Relaxed structures from a DFT study of BCl3 adsorbed on bare RuO2(110)

They can include metastable forms and reference structures, such as a clean host or a free molecule. Learned potentials proposed many of the starting structures, and made any amorphous part.

A slab (BCl3O72Ru36, net moment 9.4 μB), relaxed in r2SCAN+rVV10 with the first 36 atoms held:
112
Lattice="11.253 0 0 -4.1649 10.4539 0 0 0 30" pbc="T T F"
O 0 0 5
O 8.683 1.742 5
O 6.114 3.484 5
O 3.544 5.227 5
O 0.975 6.969 5
O -1.594 8.711 5
O 2.367 0.725 6.229
Ru 4.341 0.871 6.229
Ru 9.967 0.871 6.229
O 6.316 1.017 6.229
O -0.202 2.467 6.229
Ru 1.772 2.613 6.229
Ru 7.398 2.613 6.229
O 3.747 2.759 6.229
O 8.481 4.21 6.229
Ru -0.797 4.356 6.229
Ru 4.829 4.356 6.229
O 1.177 4.501 6.229
O 5.911 5.952 6.229
Ru 2.26 6.098 6.229
Ru 7.886 6.098 6.229
O -1.392 6.244 6.229
O 3.342 7.694 6.229
Ru -0.31 7.84 6.229
Ru 5.316 7.84 6.229
O 7.29 7.986 6.229
O 0.773 9.436 6.229
Ru -2.879 9.582 6.229
Ru 2.747 9.582 6.229
O 4.721 9.728 6.229
O 0 0 7.457
O 8.683 1.742 7.457
O 6.114 3.484 7.457
O 3.544 5.227 7.457
O 0.975 6.969 7.457
O -1.594 8.711 7.457
O 4.339 0.867 8.105
O 1.775 2.608 8.105
O -0.795 4.36 8.1
O 7.89 6.104 8.101
O 5.32 7.844 8.1
O 2.741 9.583 8.105
Ru 5.609 0.008 9.344
Ru 3.072 1.728 9.344
Ru 0.489 3.485 9.322
Ru -2.079 5.231 9.327
Ru 6.604 6.974 9.327
Ru 4.032 8.713 9.322
Ru 0 0.002 9.411
O 1.976 0.144 9.39
O 6.702 1.598 9.371
Ru 8.678 1.747 9.408
O -0.599 1.891 9.378
O 4.144 3.333 9.371
Ru 6.116 3.487 9.407
O 8.089 3.637 9.367
O 1.575 5.08 9.379
Ru 3.551 5.224 9.408
O 5.525 5.376 9.367
O -0.997 6.823 9.389
Ru 0.977 6.97 9.411
O 2.954 7.113 9.378
O 7.683 8.568 9.389
Ru -1.595 8.711 9.437
O 0.378 8.858 9.39
O 5.112 10.312 9.379
O 4.34 0.868 10.617
O 1.772 2.611 10.555
O -0.795 4.359 10.569
O 7.889 6.103 10.569
O 5.319 7.844 10.569
O 2.745 9.581 10.555
O 11.234 0.014 11.345
O 8.662 1.765 11.326
O 6.121 3.495 11.33
O 3.573 5.215 11.326
O 0.995 6.957 11.345
O -1.599 8.706 11.362
Ru 1.775 2.609 12.402
Ru -0.791 4.363 12.423
Ru 7.89 6.104 12.42
Ru 5.321 7.848 12.423
Ru 2.742 9.583 12.402
O 2.346 0.734 12.57
Ru 4.338 0.865 12.581
O 6.315 0.993 12.579
O -0.194 2.497 12.61
O 3.725 2.749 12.579
O 8.497 4.242 12.628
O 1.18 4.473 12.604
O 5.936 5.979 12.628
O -1.393 6.242 12.61
O 3.366 7.713 12.61
Ru -0.262 7.816 12.598
O 7.289 7.985 12.61
O 0.789 9.42 12.57
Ru -2.92 9.618 12.598
O 4.694 9.721 12.604
Ru 9.931 0.9 12.666
Ru 7.387 2.617 12.663
Ru 4.837 4.346 12.663
Ru 2.301 6.074 12.666
O 11.18 0.041 13.732
O 1.04 6.916 13.732
O 8.659 1.77 13.795
O 6.116 3.488 13.787
O 3.579 5.215 13.795
O -1.603 8.699 13.937
Cl 4.34 0.867 14.867
B -1.592 8.716 15.289
Cl -0.375 7.832 16.19
Cl -2.864 9.519 16.191

A slab (BCl3O72Ru36, net moment 9.4 μB), relaxed in r2SCAN+rVV10 with the first 36 atoms held:
112
Lattice="11.253 0 0 -4.1649 10.4539 0 0 0 30" pbc="T T F"
O 0 0 5
O 8.683 1.742 5
O 6.114 3.484 5
O 3.544 5.227 5
O 0.975 6.969 5
O -1.594 8.711 5
O 2.367 0.725 6.229
Ru 4.341 0.871 6.229
Ru 9.967 0.871 6.229
O 6.316 1.017 6.229
O -0.202 2.467 6.229
Ru 1.772 2.613 6.229
Ru 7.398 2.613 6.229
O 3.747 2.759 6.229
O 8.481 4.21 6.229
Ru -0.797 4.356 6.229
Ru 4.829 4.356 6.229
O 1.177 4.501 6.229
O 5.911 5.952 6.229
Ru 2.26 6.098 6.229
Ru 7.886 6.098 6.229
O -1.392 6.244 6.229
O 3.342 7.694 6.229
Ru -0.31 7.84 6.229
Ru 5.316 7.84 6.229
O 7.29 7.986 6.229
O 0.773 9.436 6.229
Ru -2.879 9.582 6.229
Ru 2.747 9.582 6.229
O 4.721 9.728 6.229
O 0 0 7.457
O 8.683 1.742 7.457
O 6.114 3.484 7.457
O 3.544 5.227 7.457
O 0.975 6.969 7.457
O -1.594 8.711 7.457
O 4.34 0.867 8.1
O 1.77 2.619 8.105
O -0.794 4.36 8.105
O 7.893 6.098 8.105
O 5.313 7.837 8.1
O 2.743 9.577 8.101
Ru 3.056 1.742 9.322
Ru 0.473 3.498 9.344
Ru -2.064 5.219 9.344
Ru 6.602 6.968 9.322
Ru 4.03 8.707 9.327
Ru 1.459 10.45 9.327
Ru 11.247 0.003 9.407
O 1.97 0.147 9.379
O 6.709 1.59 9.367
Ru 8.682 1.74 9.408
O -0.599 1.894 9.371
O 4.144 3.336 9.378
Ru 6.12 3.48 9.408
O 8.096 3.629 9.371
O 1.569 5.083 9.391
Ru 3.545 5.225 9.411
O 5.522 5.369 9.379
O -0.998 6.823 9.391
Ru 0.976 6.97 9.436
O 2.95 7.113 9.388
O 7.68 8.568 9.378
Ru -1.597 8.711 9.411
O 0.377 8.857 9.388
O 5.109 10.305 9.367
O 4.34 0.868 10.569
O 1.773 2.616 10.555
O -0.796 4.358 10.618
O 7.889 6.1 10.555
O 5.315 7.837 10.569
O 2.744 9.579 10.568
O 11.225 0.014 11.326
O 8.677 1.733 11.33
O 6.137 3.464 11.326
O 3.565 5.214 11.345
O -1.614 8.726 11.345
O 0.98 6.976 11.362
Ru 4.337 0.866 12.422
Ru 1.771 2.62 12.402
Ru 7.893 6.099 12.402
Ru 5.313 7.834 12.423
Ru 2.744 9.578 12.42
O 2.365 0.755 12.604
O 6.302 0.986 12.628
O -0.179 2.48 12.582
O 3.74 2.732 12.61
O 8.484 4.236 12.582
Ru -0.792 4.364 12.582
O 1.2 4.495 12.569
O 5.94 5.961 12.605
Ru 2.301 6.064 12.598
O -1.407 6.262 12.569
O 3.345 7.697 12.608
Ru -0.357 7.867 12.598
O 7.268 7.97 12.61
O 0.774 9.44 12.608
O 4.698 9.704 12.628
Ru 9.962 0.882 12.663
Ru 7.412 2.611 12.663
Ru 4.868 4.328 12.666
Ru -2.92 9.608 12.666
O 3.618 5.187 13.732
O -1.659 8.765 13.732
O 11.219 0.014 13.795
O 8.682 1.74 13.787
O 6.139 3.458 13.796
O 0.986 6.986 13.936
Cl -0.787 4.37 14.869
B 0.984 6.985 15.289
Cl 2.263 6.194 16.19
Cl -0.229 7.875 16.188

A slab (BCl3O72Ru36, net moment 9.4 μB), relaxed in r2SCAN+rVV10 with the first 36 atoms held:
112
Lattice="11.253 0 0 -4.1649 10.4539 0 0 0 30" pbc="T T F"
O 0 0 5
O 8.683 1.742 5
O 6.114 3.484 5
O 3.544 5.227 5
O 0.975 6.969 5
O -1.594 8.711 5
O 2.367 0.725 6.229
Ru 4.341 0.871 6.229
Ru 9.967 0.871 6.229
O 6.316 1.017 6.229
O -0.202 2.467 6.229
Ru 1.772 2.613 6.229
Ru 7.398 2.613 6.229
O 3.747 2.759 6.229
O 8.481 4.21 6.229
Ru -0.797 4.356 6.229
Ru 4.829 4.356 6.229
O 1.177 4.501 6.229
O 5.911 5.952 6.229
Ru 2.26 6.098 6.229
Ru 7.886 6.098 6.229
O -1.392 6.244 6.229
O 3.342 7.694 6.229
Ru -0.31 7.84 6.229
Ru 5.316 7.84 6.229
O 7.29 7.986 6.229
O 0.773 9.436 6.229
Ru -2.879 9.582 6.229
Ru 2.747 9.582 6.229
O 4.721 9.728 6.229
O 0 0 7.457
O 8.683 1.742 7.457
O 6.114 3.484 7.457
O 3.544 5.227 7.457
O 0.975 6.969 7.457
O -1.594 8.711 7.457
O 4.341 0.874 8.105
O 1.778 2.61 8.104
O -0.795 4.357 8.098
O 7.89 6.106 8.104
O 5.322 7.847 8.103
O 2.747 9.593 8.108
Ru 5.611 0.015 9.342
Ru 3.074 1.732 9.346
Ru 0.49 3.484 9.32
Ru -2.079 5.228 9.322
Ru 6.596 6.98 9.335
Ru 4.042 8.712 9.329
Ru 0.003 0.004 9.428
O 1.98 0.147 9.384
O 6.706 1.604 9.388
Ru 8.685 1.747 9.406
O -0.594 1.892 9.378
O 4.14 3.34 9.379
Ru 6.114 3.493 9.41
O 8.089 3.635 9.371
O 1.573 5.081 9.372
Ru 3.547 5.231 9.409
O 5.519 5.381 9.364
O -0.993 6.823 9.385
Ru 0.982 6.971 9.409
O 2.956 7.118 9.361
O 7.685 8.569 9.392
Ru -1.592 8.713 9.408
O 0.383 8.86 9.376
O 5.117 10.312 9.389
O 2.745 9.582 10.543
O 4.339 0.873 10.624
O 1.771 2.613 10.556
O -0.794 4.352 10.571
O 7.886 6.093 10.554
O 5.307 7.829 10.59
O 0.008 0.018 11.349
O 8.679 1.784 11.342
O 6.108 3.524 11.33
O 3.556 5.25 11.335
O 1.011 6.966 11.333
O -1.557 8.712 11.341
Ru 1.783 2.62 12.402
Ru -0.784 4.357 12.423
Ru 7.907 6.104 12.403
Ru 2.746 9.605 12.385
Ru 5.342 7.874 12.482
O 7.329 7.979 12.508
O 4.703 9.765 12.51
O 2.346 0.74 12.584
Ru 4.338 0.879 12.594
Ru 9.92 0.916 12.576
O 6.313 1.015 12.567
O -0.184 2.475 12.626
O 3.723 2.774 12.583
O 8.499 4.244 12.637
O 1.183 4.485 12.62
O 5.953 5.993 12.625
O -1.382 6.222 12.611
O 3.364 7.749 12.622
O 0.809 9.442 12.592
Ru -2.828 9.553 12.569
Ru 7.368 2.642 12.672
Ru 4.833 4.381 12.662
Ru 2.285 6.116 12.673
Ru -0.262 7.829 12.67
O -1.548 8.664 13.733
O 8.632 1.784 13.751
O 6.098 3.515 13.791
O 3.571 5.268 13.797
O 1.005 6.95 13.804
O 7.036 10.357 13.958
Cl 4.335 0.882 14.869
Cl 5.591 8.229 14.975
B 6.47 9.852 15.04
Cl 10.604 0.156 16.598

A slab (BCl3O72Ru36, net moment 9.4 μB), relaxed in r2SCAN+rVV10 with the first 36 atoms held:
112
Lattice="11.253 0 0 -4.1649 10.4539 0 0 0 30" pbc="T T F"
O 0 0 5
O 8.683 1.742 5
O 6.114 3.484 5
O 3.544 5.227 5
O 0.975 6.969 5
O -1.594 8.711 5
O 2.367 0.725 6.229
Ru 4.341 0.871 6.229
Ru 9.967 0.871 6.229
O 6.316 1.017 6.229
O -0.202 2.467 6.229
Ru 1.772 2.613 6.229
Ru 7.398 2.613 6.229
O 3.747 2.759 6.229
O 8.481 4.21 6.229
Ru -0.797 4.356 6.229
Ru 4.829 4.356 6.229
O 1.177 4.501 6.229
O 5.911 5.952 6.229
Ru 2.26 6.098 6.229
Ru 7.886 6.098 6.229
O -1.392 6.244 6.229
O 3.342 7.694 6.229
Ru -0.31 7.84 6.229
Ru 5.316 7.84 6.229
O 7.29 7.986 6.229
O 0.773 9.436 6.229
Ru -2.879 9.582 6.229
Ru 2.747 9.582 6.229
O 4.721 9.728 6.229
O 0 0 7.457
O 8.683 1.742 7.457
O 6.114 3.484 7.457
O 3.544 5.227 7.457
O 0.975 6.969 7.457
O -1.594 8.711 7.457
O 4.339 0.87 8.105
O 1.778 2.61 8.105
O -0.797 4.354 8.098
O 7.88 6.091 8.104
O 5.312 7.832 8.103
O 2.738 9.579 8.108
Ru 5.607 0.01 9.342
Ru 3.073 1.731 9.346
Ru 0.489 3.483 9.32
Ru -2.081 5.223 9.322
Ru 6.59 6.97 9.335
Ru 4.035 8.702 9.329
O 1.974 0.145 9.379
O 6.708 1.593 9.376
Ru 8.685 1.735 9.409
O -0.594 1.886 9.372
O 4.141 3.334 9.385
Ru 6.114 3.481 9.408
O 8.091 3.625 9.385
O 1.567 5.079 9.378
Ru 3.542 5.223 9.428
O 5.516 5.371 9.392
O -1.004 6.821 9.371
Ru 0.972 6.966 9.405
O 2.947 7.111 9.389
O 7.676 8.563 9.364
Ru -1.603 8.709 9.41
O 0.371 8.858 9.388
O 5.114 10.301 9.361
Ru 7.086 10.45 9.409
O 2.747 9.585 10.543
O 4.34 0.874 10.625
O 1.773 2.615 10.557
O -0.792 4.355 10.571
O 7.891 6.1 10.554
O 5.324 7.854 10.591
O 8.701 1.711 11.333
O 6.128 3.45 11.341
O 3.532 5.213 11.349
O 0.935 6.959 11.343
O -1.633 8.703 11.33
O 7.072 10.436 11.335
Ru 1.771 2.602 12.402
Ru -0.793 4.344 12.424
Ru 7.889 6.077 12.403
Ru 2.727 9.576 12.385
O 5.934 5.92 12.508
O 3.302 7.698 12.51
Ru 5.295 7.805 12.482
O 2.346 0.743 12.583
Ru 4.334 0.872 12.595
O 6.326 0.982 12.592
O -0.183 2.469 12.619
O 3.727 2.774 12.585
O 8.506 4.209 12.61
Ru 4.877 4.32 12.569
O 1.178 4.483 12.626
Ru 2.201 6.128 12.577
O -1.416 6.216 12.638
O 7.269 7.934 12.625
O 0.774 9.441 12.566
O 4.68 9.689 12.622
Ru 9.962 0.841 12.673
Ru 7.429 2.574 12.67
Ru -0.347 7.859 12.672
Ru -2.901 9.571 12.662
O 6.176 3.459 13.733
O 8.714 1.723 13.804
O 0.917 7.003 13.752
O -1.628 8.717 13.791
O 7.061 10.416 13.797
O 3.616 5.311 13.958
Cl 4.33 0.873 14.869
B 3.872 6.027 15.04
Cl 5.059 7.44 14.976
Cl 3.146 5.783 16.595

A slab (BCl3O72Ru36, net moment 5.4 μB), relaxed in rev-vdW-DF2 with the first 36 atoms held:
112
Lattice="11.316 0 0 -4.1882 10.5124 0 0 0 30.168" pbc="T T F"
O 0 0 5.028
O 8.732 1.752 5.028
O 6.148 3.503 5.028
O 3.564 5.256 5.028
O 0.981 7.008 5.028
O -1.603 8.76 5.028
O 2.38 0.729 6.264
Ru 4.365 0.876 6.264
Ru 10.023 0.876 6.264
O 6.351 1.023 6.264
O -0.203 2.481 6.264
Ru 1.782 2.628 6.264
Ru 7.439 2.628 6.264
O 3.768 2.775 6.264
O 8.528 4.234 6.264
Ru -0.802 4.38 6.264
Ru 4.856 4.38 6.264
O 1.184 4.526 6.264
O 5.944 5.985 6.264
Ru 2.273 6.132 6.264
Ru 7.93 6.132 6.264
O -1.4 6.279 6.264
O 3.361 7.737 6.264
Ru -0.312 7.884 6.264
Ru 5.346 7.884 6.264
O 7.331 8.031 6.264
O 0.777 9.489 6.264
Ru -2.895 9.636 6.264
Ru 2.762 9.636 6.264
O 4.747 9.783 6.264
O 0 0 7.499
O 8.732 1.752 7.499
O 6.148 3.503 7.499
O 3.564 5.256 7.499
O 0.981 7.008 7.499
O -1.603 8.76 7.499
O 4.355 0.858 8.154
O 1.764 2.618 8.16
O -0.818 4.371 8.169
O 7.927 6.114 8.169
O 5.343 7.863 8.16
O 2.751 9.62 8.154
O 1.972 0.124 9.443
O 6.741 1.597 9.41
Ru 3.063 1.742 9.363
O -0.617 1.881 9.447
O 4.158 3.35 9.407
Ru 0.468 3.506 9.385
O 8.12 3.63 9.45
O 1.574 5.106 9.413
Ru 3.555 5.243 9.45
Ru 9.215 5.245 9.403
O 5.54 5.38 9.446
O -1.012 6.852 9.408
Ru 6.65 6.988 9.385
O 2.949 7.134 9.444
O 7.726 8.607 9.413
Ru 4.049 8.746 9.363
O 0.364 8.881 9.45
O 5.138 10.359 9.407
Ru 1.46 10.497 9.37
Ru 7.12 10.499 9.45
Ru 8.721 1.737 9.452
Ru 6.138 3.488 9.452
Ru 0.966 6.991 9.458
Ru -1.614 8.74 9.458
O 4.358 0.868 10.591
O 1.777 2.629 10.582
O -0.801 4.406 10.649
O 7.954 6.142 10.649
O 5.35 7.88 10.583
O 2.757 9.626 10.591
O 8.693 1.696 11.38
O 6.11 3.448 11.38
O 3.514 5.2 11.377
O 0.914 6.945 11.393
O -1.637 8.675 11.393
O 7.095 10.445 11.377
Ru 4.331 0.842 12.468
O -0.216 2.428 12.519
Ru 1.747 2.579 12.45
O 5.901 5.954 12.52
Ru 5.313 7.833 12.45
O 0.78 9.495 12.528
Ru 2.744 9.591 12.468
O 2.359 0.712 12.574
O 6.302 0.951 12.638
O 3.714 2.708 12.644
O 8.498 4.189 12.556
Ru -0.843 4.272 12.576
Ru 7.845 6.054 12.576
O 3.353 7.711 12.574
O 4.706 9.71 12.645
Ru 9.991 0.822 12.683
Ru 7.407 2.578 12.681
Ru 4.817 4.329 12.683
O 1.144 4.441 12.671
Ru 2.249 6.074 12.695
Ru -0.29 7.917 12.703
O 7.267 7.962 12.672
Ru -2.941 9.594 12.694
O -1.435 6.226 13.279
O 8.705 1.704 13.771
O 6.114 3.46 13.771
O 3.56 5.24 13.797
O 1.062 7.086 13.764
O -1.562 8.865 13.763
O 7.114 10.503 13.796
B -1.592 5.995 14.734
Cl -0.942 4.189 14.994
Cl 7.806 5.931 14.994
Cl -0.88 7.046 15.992

A slab (BCl3O72Ru36, net moment 7.8 μB), relaxed in vdW-DF2 with the first 36 atoms held:
112
Lattice="11.6063 0 0 -4.2956 10.7821 0 0 0 30.942" pbc="T T F"
O 0 0 5.157
O 8.956 1.797 5.157
O 6.306 3.593 5.157
O 3.655 5.391 5.157
O 1.006 7.188 5.157
O -1.644 8.985 5.157
O 2.441 0.748 6.425
Ru 4.477 0.898 6.425
Ru 10.28 0.898 6.425
O 6.514 1.049 6.425
O -0.208 2.545 6.425
Ru 1.828 2.695 6.425
Ru 7.63 2.695 6.425
O 3.865 2.846 6.425
O 8.747 4.342 6.425
Ru -0.822 4.493 6.425
Ru 4.981 4.493 6.425
O 1.214 4.642 6.425
O 6.097 6.139 6.425
Ru 2.331 6.29 6.425
Ru 8.134 6.29 6.425
O -1.436 6.44 6.425
O 3.447 7.936 6.425
Ru -0.32 8.086 6.425
Ru 5.483 8.086 6.425
O 7.519 8.237 6.425
O 0.797 9.732 6.425
Ru -2.969 9.883 6.425
Ru 2.833 9.883 6.425
O 4.869 10.034 6.425
O 0 0 7.691
O 8.956 1.797 7.691
O 6.306 3.593 7.691
O 3.655 5.391 7.691
O 1.006 7.188 7.691
O -1.644 8.985 7.691
O 4.469 0.884 8.364
O 1.813 2.688 8.37
O -0.835 4.487 8.382
O 8.133 6.276 8.382
O 5.482 8.069 8.37
O 2.824 9.87 8.364
Ru 3.144 1.791 9.608
Ru 0.482 3.601 9.633
Ru 6.823 7.171 9.633
Ru 4.155 8.974 9.608
Ru 1.5 10.771 9.616
O 2.027 0.135 9.684
O 6.915 1.639 9.655
Ru 8.948 1.785 9.694
O -0.627 1.937 9.686
O 4.265 3.437 9.651
Ru 6.298 3.582 9.694
O 8.334 3.731 9.69
O 1.613 5.239 9.66
Ru 3.649 5.381 9.693
Ru 9.454 5.384 9.655
O 5.688 5.525 9.685
O -1.037 7.029 9.658
Ru 0.994 7.174 9.703
O 3.03 7.324 9.684
O 7.925 8.827 9.66
Ru -1.653 8.968 9.703
O 0.379 9.116 9.69
O 5.271 10.625 9.651
Ru 7.305 10.772 9.693
O 4.473 0.895 10.874
O 1.826 2.7 10.867
O -0.819 4.521 10.938
O 8.159 6.303 10.938
O 5.489 8.086 10.868
O 2.831 9.878 10.874
O 8.926 1.75 11.666
O 6.274 3.55 11.666
O 3.616 5.343 11.666
O 0.946 7.135 11.686
O -1.672 8.909 11.686
O 7.282 10.727 11.666
Ru 4.455 0.881 12.795
Ru 1.807 2.659 12.778
Ru 5.457 8.053 12.778
Ru 2.826 9.855 12.795
O 2.431 0.748 12.922
O -0.207 2.502 12.868
O 8.725 4.31 12.892
Ru -0.851 4.388 12.911
O 6.057 6.125 12.869
Ru 8.047 6.225 12.911
O 3.452 7.926 12.922
O 0.81 9.754 12.875
Ru 10.258 0.858 13.018
O 6.476 0.993 12.97
Ru 7.608 2.661 13.007
O 3.822 2.792 12.979
Ru 4.952 4.455 13.018
O 1.188 4.564 13.009
Ru 2.317 6.248 13.032
Ru -0.284 8.139 13.039
O 7.457 8.182 13.01
Ru -3.003 9.856 13.031
O 4.836 9.975 12.98
O -1.465 6.397 13.665
O 8.938 1.757 14.123
O 6.276 3.562 14.123
O 1.097 7.261 14.129
O -1.611 9.097 14.128
O 3.657 5.381 14.155
O 7.301 10.78 14.153
B -1.615 6.175 15.117
Cl -0.961 4.325 15.404
Cl 8.029 6.099 15.404
Cl -0.899 7.231 16.386

A slab (BCl3O72Ru36, net moment 4.9 μB), relaxed in rev-vdW-DF2 with the first 36 atoms held:
112
Lattice="11.316 0 0 -4.1882 10.5124 0 0 0 30.168" pbc="T T F"
O 0 0 5.028
O 8.732 1.752 5.028
O 6.148 3.503 5.028
O 3.564 5.256 5.028
O 0.981 7.008 5.028
O -1.603 8.76 5.028
O 2.38 0.729 6.264
Ru 4.365 0.876 6.264
Ru 10.023 0.876 6.264
O 6.351 1.023 6.264
O -0.203 2.481 6.264
Ru 1.782 2.628 6.264
Ru 7.439 2.628 6.264
O 3.768 2.775 6.264
O 8.528 4.234 6.264
Ru -0.802 4.38 6.264
Ru 4.856 4.38 6.264
O 1.184 4.526 6.264
O 5.944 5.985 6.264
Ru 2.273 6.132 6.264
Ru 7.93 6.132 6.264
O -1.4 6.279 6.264
O 3.361 7.737 6.264
Ru -0.312 7.884 6.264
Ru 5.346 7.884 6.264
O 7.331 8.031 6.264
O 0.777 9.489 6.264
Ru -2.895 9.636 6.264
Ru 2.762 9.636 6.264
O 4.747 9.783 6.264
O 0 0 7.499
O 8.732 1.752 7.499
O 6.148 3.503 7.499
O 3.564 5.256 7.499
O 0.981 7.008 7.499
O -1.603 8.76 7.499
O 4.361 0.871 8.162
O 1.782 2.622 8.162
O -0.804 4.374 8.156
O 7.925 6.127 8.161
O 5.343 7.878 8.16
O 2.756 9.631 8.164
Ru 5.639 0.007 9.386
O 1.978 0.134 9.435
O 6.746 1.61 9.422
Ru 3.086 1.738 9.39
Ru 8.729 1.746 9.449
O -0.606 1.887 9.43
O 4.163 3.36 9.428
Ru 0.489 3.499 9.371
Ru 6.142 3.501 9.45
O 8.125 3.639 9.436
O 1.583 5.109 9.424
Ru 9.223 5.25 9.372
O 5.539 5.395 9.438
O -1.001 6.863 9.42
Ru 6.628 7.011 9.38
O 2.962 7.142 9.435
O 7.726 8.618 9.419
Ru -1.609 8.755 9.45
Ru 4.058 8.752 9.376
O 0.372 8.895 9.438
O 5.146 10.367 9.416
Ru 3.561 5.251 9.458
Ru 0.98 7 9.45
Ru 7.125 10.508 9.455
O 1.783 2.621 10.594
O -0.797 4.377 10.608
O 7.932 6.132 10.587
O 5.353 7.898 10.626
O 2.758 9.636 10.579
O 4.361 0.876 10.65
O 8.729 1.722 11.379
O 6.145 3.463 11.392
O 3.55 5.239 11.397
O 0.947 6.989 11.395
O -1.628 8.741 11.376
O 7.11 10.491 11.388
Ru 2.741 9.619 12.448
Ru 1.774 2.604 12.464
Ru -0.802 4.358 12.489
O 5.959 5.958 12.543
Ru 7.922 6.107 12.457
Ru 5.322 7.842 12.545
O 2.369 0.736 12.597
Ru 4.351 0.868 12.629
O 6.339 0.974 12.613
O -0.195 2.48 12.627
O 3.732 2.766 12.612
O 8.543 4.237 12.613
Ru 4.881 4.345 12.64
O 1.176 4.485 12.641
Ru 2.227 6.14 12.648
O -1.429 6.233 12.644
O 3.331 7.738 12.554
O 7.308 7.971 12.643
O 0.785 9.496 12.591
O 4.697 9.735 12.649
Ru 9.998 0.847 12.704
Ru 7.45 2.588 12.692
Ru -0.34 7.888 12.694
Ru -2.912 9.614 12.688
O 6.168 3.49 13.736
O 8.741 1.759 13.821
O 0.944 7.003 13.758
O -1.618 8.744 13.794
O 7.094 10.465 13.77
O 3.63 5.308 14.064
Cl 4.348 0.874 14.923
Cl 5.099 7.479 15.026
B 3.865 6.094 15.11
Cl 3.052 5.968 16.646

A slab (BCl3O72Ru36, net moment 6.9 μB), relaxed in vdW-DF2 with the first 36 atoms held:
112
Lattice="11.6063 0 0 -4.2956 10.7821 0 0 0 30.942" pbc="T T F"
O 0 0 5.157
O 8.956 1.797 5.157
O 6.306 3.593 5.157
O 3.655 5.391 5.157
O 1.006 7.188 5.157
O -1.644 8.985 5.157
O 2.441 0.748 6.425
Ru 4.477 0.898 6.425
Ru 10.28 0.898 6.425
O 6.514 1.049 6.425
O -0.208 2.545 6.425
Ru 1.828 2.695 6.425
Ru 7.63 2.695 6.425
O 3.865 2.846 6.425
O 8.747 4.342 6.425
Ru -0.822 4.493 6.425
Ru 4.981 4.493 6.425
O 1.214 4.642 6.425
O 6.097 6.139 6.425
Ru 2.331 6.29 6.425
Ru 8.134 6.29 6.425
O -1.436 6.44 6.425
O 3.447 7.936 6.425
Ru -0.32 8.086 6.425
Ru 5.483 8.086 6.425
O 7.519 8.237 6.425
O 0.797 9.732 6.425
Ru -2.969 9.883 6.425
Ru 2.833 9.883 6.425
O 4.869 10.034 6.425
O 0 0 7.691
O 8.956 1.797 7.691
O 6.306 3.593 7.691
O 3.655 5.391 7.691
O 1.006 7.188 7.691
O -1.644 8.985 7.691
O 4.475 0.897 8.375
O 1.828 2.691 8.373
O -0.823 4.489 8.367
O 8.129 6.284 8.371
O 5.481 8.081 8.371
O 2.828 9.878 8.374
Ru 5.784 0.01 9.633
Ru 3.167 1.784 9.64
Ru 0.503 3.59 9.617
Ru -2.146 5.387 9.617
Ru 6.798 7.191 9.628
Ru 4.163 8.977 9.621
O 2.033 0.142 9.677
O 6.918 1.648 9.664
Ru 8.955 1.792 9.694
O -0.617 1.939 9.671
O 4.27 3.444 9.675
Ru 6.303 3.591 9.687
O 8.339 3.736 9.674
O 1.623 5.24 9.672
Ru 3.653 5.387 9.711
O 5.683 5.537 9.682
O -1.03 7.038 9.662
Ru 1.003 7.183 9.69
O 3.04 7.329 9.681
O 7.923 8.837 9.664
Ru -1.649 8.981 9.695
O 0.383 9.13 9.677
O 5.277 10.631 9.661
Ru 7.308 10.779 9.697
O 4.475 0.899 10.935
O 1.831 2.692 10.879
O -0.817 4.492 10.892
O 8.135 6.289 10.873
O 5.492 8.099 10.909
O 2.829 9.886 10.862
O 8.958 1.773 11.669
O 6.313 3.554 11.671
O 3.644 5.378 11.701
O 0.967 7.177 11.677
O -1.667 8.97 11.666
O 7.296 10.764 11.676
Ru 1.825 2.683 12.79
Ru -0.82 4.479 12.816
Ru 8.126 6.27 12.786
Ru 2.814 9.872 12.769
O 2.428 0.766 12.94
O 3.837 2.847 12.943
O 6.11 6.107 12.884
O 3.41 7.942 12.875
Ru 5.455 8.048 12.87
O 0.811 9.742 12.936
Ru 4.466 0.894 12.974
Ru 10.267 0.873 13.036
O 6.509 1.002 12.956
O -0.192 2.555 12.97
Ru 7.648 2.658 13.037
Ru 5.025 4.441 12.954
O 8.767 4.353 12.96
O 1.214 4.618 12.972
Ru 2.277 6.32 12.966
O -1.465 6.399 12.985
Ru -0.346 8.094 13.039
O 7.494 8.179 12.982
Ru -2.987 9.869 13.017
O 4.818 9.99 12.983
O 6.343 3.569 14.106
O 0.965 7.197 14.128
O -1.655 8.974 14.144
O 7.279 10.745 14.135
O 8.965 1.799 14.172
O 3.708 5.478 14.42
Cl 4.462 0.912 15.32
B 4.195 6.02 15.526
Cl 5.165 7.641 15.46
Cl 4.054 5.355 17.145
